Crystal; System; Theory; Remark; Ti 2p3/2 binding energy (referenced to the vacuum level of the adsorbate-free surface, calibrated to one measured line) [eV]
clean (101) face of TiO₂ in the anatase structure; "surface Ti atom (bonded to 5 O, and to C of the adsorbate; 0.4 Å below the adsorbate-free surface's top heavy atom; one of 2 alike) beside the adsorbed product of the step AlMe2* → AlMe* + Me* (earlier: AlMe3 monomer dissociates at its bond to Me), θ = 0.86 nm⁻²"; r2SCAN ΔSCF on r2SCAN+rVV10 geometries; "its lab check passed, but had no case like this; its calibration, in a metal, may not carry over; the product may have lower forms; less sure for a transition metal in a compound"; 462.81